When MnGa [Pm-3m] is calculated with WC, the electronic density of states near the Fermi level (within about 0.2 eV) is 0.838 states/eV per atom, the ⟨vF⟩ is 3.070 10⁵ m/s, the spin polarization near EF is -71.71 % and the maximum site-projected spin moment is 1.784 μB. We ran rVV10 on AuH4WNS4 [I-4] (remark: doubtful) and found that its orientationally averaged effective hole mass (harmonic average) is 2.832 m₀.